Simulation summary

Bi2FeRuO6 (R3), 1 + 1 superlattice / r²SCAN (remark: doubtful: the average over energy may be far from the value at the Fermi level itself, and can even change the other way) / density of states within about 0.4 eV of the Fermi level: 0.489 states/eV per atom
WSiGe (Pmmn), superlattice with a 2 + 2 repeat / GGA-PBE / mean distance from Ge to its 10 nearest neighbours: 2.713 Å
CoRhRuTi (Pmmm) / SevenNet-0 (machine-learned potential) / formation energy: -0.39 eV/atom
TiSSe, two-dimensional structure, two monolayers stacked with a 180° twist, sulfur above titanium / DFT-LDA / density of states within about 0.2 eV of the Fermi level: 0.276 states/eV per atom